formula & case & theory & remark & infrared intensity per cell for polarization perpendicular to the surface [km/mol] \\
\hline
hydroxylated (101) face of α-cristobalite SiO$_{2}$ with 4.9 OH nm⁻² present as single silanols & band of the Si-O stretch of OH bonded to Si (mixed with the motion of the slab's own bonds; 2 modes per cell) at the reacting site after the step O-HfCl3* + tBuOH → O-HfCl2(OtBu)* + HCl (earlier: HfCl4 binds at O-H and loses Cl as HCl), 1.6 nm² surface cell & r²SCAN+rVV10 & not checked against measurements; the product may have lower forms & 58 \\